DFT results

Within ωB97X-D3(BJ), the product complex of Nb(N(CH3)2)5 + HCl → Nb(N(CH3)2)4Cl + HN(CH3)2 (gas-phase protolysis) (singlet spin state) is found to have a H-N distance (bond that the reaction forms) of 1.02 Å and a H-N Mayer bond order (bond that the reaction forms) of 0.92.